DFT results

Task: estimate the PBEsol result for Fr2AsOF5 (I4mm) (ε_[110] = -2.4%, uniaxial).
Answer: calculated lowest direct band-gap energy E_dir 3.165 eV